Computed values

With r2SCAN+rVV10, we obtain for ScVSi (P4/nmm, tetragonal) a particle elongation (Gibbs–Wulff construction) of 1, an ECS flatness of 1.48, a largest {hkl} Wulff area fraction of 42 %, a weighted surface energy of the Wulff shape of 1.816 J m⁻², a formation energy ΔE_f for a 5 nm crystallite of -0.446 eV per atom and a sphericity of the equilibrium crystal shape of 0.90.
Calculations on Y₄C₅ (Pmc2₁, orthorhombic) with DFT (r2SCAN) yield a particle elongation (Gibbs–Wulff construction) of 1.2, an ECS flatness of 1.29, a largest {hkl} Wulff area fraction of 42 %, a weighted surface energy of the Wulff shape of 1.23 J m⁻², a formation energy ΔE_f for a 5 nm crystallite of -0.309 eV per atom and a sphericity of the equilibrium crystal shape of 0.90.
Calculations on O3-NaScO2 (R-3m) with DFT (r2SCAN) yield a particle elongation (Gibbs–Wulff construction) of 1, an ECS flatness of 1.02, a largest {hkl} Wulff area fraction of 91 %, a weighted surface energy of the Wulff shape of 0.89 J m⁻², a formation energy ΔE_f for a 5 nm crystallite of -3.020 eV per atom and a sphericity of the equilibrium crystal shape of 0.83.
With r2SCAN+U, we obtain for Ag₂NiCrF₇ weberite a particle elongation (Gibbs–Wulff construction) of 1.38, an ECS flatness of 1, a largest {hkl} Wulff area fraction of 34 %, a weighted surface energy of the Wulff shape of 0.71 J m⁻², a formation energy ΔE_f for a 5 nm crystallite of -2.105 eV per atom and a sphericity of the equilibrium crystal shape of 0.923.
Calculations on Zr₃O₂ (R3̄c, rhombohedral) with DFT (r2SCAN) yield a particle elongation (Gibbs–Wulff construction) of 1.05, an ECS flatness of 1, a weighted surface energy of the Wulff shape of 1.70 J m⁻², a formation energy ΔE_f for a 5 nm crystallite of -2.096 eV per atom and a sphericity of the equilibrium crystal shape of 0.95.
Calculations on TiTa₂C₃ (Immm, orthorhombic) with DFT (r2SCAN) yield a particle elongation (Gibbs–Wulff construction) of 1, an ECS flatness of 1, a weighted surface energy of the Wulff shape of 1.79 J m⁻², a formation energy ΔE_f for a 5 nm crystallite of -0.664 eV per atom and a sphericity of the equilibrium crystal shape of 0.81.
With DFT (r2SCAN), we obtain for LiAuGa (P6₃/mmc, hexagonal) a particle elongation (Gibbs–Wulff construction) of 1, an ECS flatness of 1.499, a largest {hkl} Wulff area fraction of 43 %, a weighted surface energy of the Wulff shape of 0.82 J m⁻², a formation energy ΔE_f for a 5 nm crystallite of -0.392 eV per atom and a sphericity of the equilibrium crystal shape of 0.95.
With r2SCAN+rVV10, we obtain for TlPd₂Se₃ (P3̄m1, trigonal) a particle elongation (Gibbs–Wulff construction) of 1, an ECS flatness of 2.98, a largest {hkl} Wulff area fraction of 53 %, a weighted surface energy of the Wulff shape of 0.524 J m⁻², a formation energy ΔE_f for a 5 nm crystallite of -0.329 eV per atom and a sphericity of the equilibrium crystal shape of 0.76.
Calculations on Sc₇Pt₂Te₂ (Imm2, orthorhombic) with r2SCAN+rVV10 yield a particle elongation (Gibbs–Wulff construction) of 1.36, an ECS flatness of 1.01, a largest {hkl} Wulff area fraction of 39 %, a weighted surface energy of the Wulff shape of 1.176 J m⁻², a formation energy ΔE_f for a 5 nm crystallite of -0.854 eV per atom and a sphericity of the equilibrium crystal shape of 0.93.
Calculations on Ti₃SnN₂ (P6₃/mmc, hexagonal) with DFT (r2SCAN) yield a particle elongation (Gibbs–Wulff construction) of 1.21, an ECS flatness of 1, a largest {hkl} Wulff area fraction of 59.7 %, a weighted surface energy of the Wulff shape of 1.36 J m⁻², a formation energy ΔE_f for a 5 nm crystallite of -1.264 eV per atom and a sphericity of the equilibrium crystal shape of 0.93.
Calculations on LaAuTe₂ (Pbcm, orthorhombic) with r2SCAN+rVV10 (remark: with most of the surface rearranged) yield a particle elongation (Gibbs–Wulff construction) of 1.03, an ECS flatness of 1.12, a largest {hkl} Wulff area fraction of 30 %, a weighted surface energy of the Wulff shape of 0.631 J m⁻², a formation energy ΔE_f for a 5 nm crystallite of -1.060 eV per atom and a sphericity of the equilibrium crystal shape of 0.94.
Calculations on Sc₆S₅ (C2/m, monoclinic) with r2SCAN+rVV10 yield a particle elongation (Gibbs–Wulff construction) of 1, an ECS flatness of 1, a largest {hkl} Wulff area fraction of 67 %, a weighted surface energy of the Wulff shape of 0.875 J m⁻², a formation energy ΔE_f for a 5 nm crystallite of -1.811 eV per atom and a sphericity of the equilibrium crystal shape of 0.81.
With DFT (r2SCAN), we obtain for HfSnO₄ (Cmmm, orthorhombic) a particle elongation (Gibbs–Wulff construction) of 1.193, an ECS flatness of 1.14, a largest {hkl} Wulff area fraction of 37 %, a weighted surface energy of the Wulff shape of 1.50 J m⁻², a formation energy ΔE_f for a 5 nm crystallite of -2.674 eV per atom and a sphericity of the equilibrium crystal shape of 0.93.
With r2SCAN+rVV10, we obtain for CaPt₂Zn₂ (I4/mmm, tetragonal) a particle elongation (Gibbs–Wulff construction) of 1.23, an ECS flatness of 1, a weighted surface energy of the Wulff shape of 1.403 J m⁻², a formation energy ΔE_f for a 5 nm crystallite of -0.530 eV per atom and a sphericity of the equilibrium crystal shape of 0.94.
With r2SCAN+rVV10, we obtain for Ni₃Cu₇ (C2/m, monoclinic) a particle elongation (Gibbs–Wulff construction) of 1, an ECS flatness of 1, a weighted surface energy of the Wulff shape of 2.198 J m⁻², a formation energy ΔE_f for a 5 nm crystallite of 0.232 eV per atom and a sphericity of the equilibrium crystal shape of 0.93.
Calculations on RhTe (P63/mmc) with r2SCAN+rVV10 (remark: with most of the surface rearranged) yield a particle elongation (Gibbs–Wulff construction) of 1.29, an ECS flatness of 1, a largest {hkl} Wulff area fraction of 76 %, a weighted surface energy of the Wulff shape of 0.67 J m⁻², a formation energy ΔE_f for a 5 nm crystallite of -0.247 eV per atom and a sphericity of the equilibrium crystal shape of 0.93.
Calculations on LiNi₃O₄ (P1̄, triclinic) with DFT (r2SCAN) yield a particle elongation (Gibbs–Wulff construction) of 1.13, an ECS flatness of 1.05, a largest {hkl} Wulff area fraction of 34 %, a weighted surface energy of the Wulff shape of 0.987 J m⁻², a formation energy ΔE_f for a 5 nm crystallite of -1.272 eV per atom and a sphericity of the equilibrium crystal shape of 0.82.
With r2SCAN+rVV10, we obtain for Zn₄BeS₅ (I4̄m2, tetragonal) a particle elongation (Gibbs–Wulff construction) of 1, an ECS flatness of 1.01, a largest {hkl} Wulff area fraction of 69 %, a weighted surface energy of the Wulff shape of 0.688 J m⁻², a formation energy ΔE_f for a 5 nm crystallite of -0.904 eV per atom and a sphericity of the equilibrium crystal shape of 0.90.
With r2SCAN+rVV10, we obtain for ordered Hf₀.₅Ti₀.₅N (P4/mmm, tetragonal) a particle elongation (Gibbs–Wulff construction) of 1.04, an ECS flatness of 1, a weighted surface energy of the Wulff shape of 1.908 J m⁻², a formation energy ΔE_f for a 5 nm crystallite of -1.783 eV per atom and a sphericity of the equilibrium crystal shape of 0.82.
With r2SCAN+rVV10, we obtain for Ag7Ga5 (C2/m) a particle elongation (Gibbs–Wulff construction) of 1.07, an ECS flatness of 1.11, a largest {hkl} Wulff area fraction of 30 %, a weighted surface energy of the Wulff shape of 0.943 J m⁻², a formation energy ΔE_f for a 5 nm crystallite of 0.147 eV per atom and a sphericity of the equilibrium crystal shape of 0.93.
Calculations on Ba4In6O13 (Iba2) with DFT (r2SCAN) yield a particle elongation (Gibbs–Wulff construction) of 1.15.
With r2SCAN+rVV10, we obtain for K2InBi2 (C2/m) a particle elongation (Gibbs–Wulff construction) of 1.11, an ECS flatness of 1.785, a largest {hkl} Wulff area fraction of 43 %, a weighted surface energy of the Wulff shape of 0.30 J m⁻², a formation energy ΔE_f for a 5 nm crystallite of -0.328 eV per atom and a sphericity of the equilibrium crystal shape of 0.86.
With r2SCAN+rVV10, we obtain for La₄GeTe₃ (Cmmm, orthorhombic) a particle elongation (Gibbs–Wulff construction) of 1.01, an ECS flatness of 1.011, a largest {hkl} Wulff area fraction of 66 %, a weighted surface energy of the Wulff shape of 0.66 J m⁻², a formation energy ΔE_f for a 5 nm crystallite of -1.504 eV per atom and a sphericity of the equilibrium crystal shape of 0.81.
With r2SCAN+U, we obtain for Tl₂MoF₅ (C2/c, monoclinic) a particle elongation (Gibbs–Wulff construction) of 1.75, an ECS flatness of 1.214, a largest {hkl} Wulff area fraction of 37 %, a weighted surface energy of the Wulff shape of 0.24 J m⁻², a formation energy ΔE_f for a 5 nm crystallite of -2.366 eV per atom and a sphericity of the equilibrium crystal shape of 0.85.
With DFT (r2SCAN), we obtain for CoNi₆Al (P4/mmm, tetragonal) a particle elongation (Gibbs–Wulff construction) of 1, an ECS flatness of 1.01, a weighted surface energy of the Wulff shape of 2.25 J m⁻², a formation energy ΔE_f for a 5 nm crystallite of -0.008 eV per atom and a sphericity of the equilibrium crystal shape of 0.93.
Calculations on LiYGa4 (P-6m2) with DFT (r2SCAN) yield a particle elongation (Gibbs–Wulff construction) of 1, an ECS flatness of 1.31, a largest {hkl} Wulff area fraction of 38 %, a weighted surface energy of the Wulff shape of 1.08 J m⁻², a formation energy ΔE_f for a 5 nm crystallite of -0.417 eV per atom and a sphericity of the equilibrium crystal shape of 0.96.
With DFT (r2SCAN), we obtain for Hf₈Zr₂NiSb₅ (I422, tetragonal) a particle elongation (Gibbs–Wulff construction) of 1, an ECS flatness of 1.03, a largest {hkl} Wulff area fraction of 29 %, a weighted surface energy of the Wulff shape of 1.53 J m⁻², a formation energy ΔE_f for a 5 nm crystallite of -0.339 eV per atom and a sphericity of the equilibrium crystal shape of 0.97.
With r2SCAN+D4, we obtain for YCl2 (R3m) a particle elongation (Gibbs–Wulff construction) of 1.
With DFT (r2SCAN), we obtain for Sc₆Te₃Se₂ (C2/m, monoclinic) a particle elongation (Gibbs–Wulff construction) of 1.01, an ECS flatness of 1.008, a largest {hkl} Wulff area fraction of 65 %, a weighted surface energy of the Wulff shape of 0.48 J m⁻², a formation energy ΔE_f for a 5 nm crystallite of -1.184 eV per atom and a sphericity of the equilibrium crystal shape of 0.81.
With r2SCAN+rVV10, we obtain for Cu₂GeSeS₂ (Imm2, orthorhombic) a particle elongation (Gibbs–Wulff construction) of 1.09, an ECS flatness of 1.003, a largest {hkl} Wulff area fraction of 25 %, a weighted surface energy of the Wulff shape of 0.58 J m⁻², a formation energy ΔE_f for a 5 nm crystallite of -0.292 eV per atom and a sphericity of the equilibrium crystal shape of 0.94.
With DFT (r2SCAN), we obtain for Re2C (Pbcn) (remark: with most of the surface rearranged) a particle elongation (Gibbs–Wulff construction) of 1.04, an ECS flatness of 1.09, a largest {hkl} Wulff area fraction of 40 %, a weighted surface energy of the Wulff shape of 2.25 J m⁻², a formation energy ΔE_f for a 5 nm crystallite of 0.519 eV per atom and a sphericity of the equilibrium crystal shape of 0.95.
Calculations on Sr3GdAl8 (R3m) with r2SCAN+rVV10 yield a particle elongation (Gibbs–Wulff construction) of 1, an ECS flatness of 1.07, a weighted surface energy of the Wulff shape of 1.038 J m⁻², a formation energy ΔE_f for a 5 nm crystallite of -0.163 eV per atom and a sphericity of the equilibrium crystal shape of 0.97.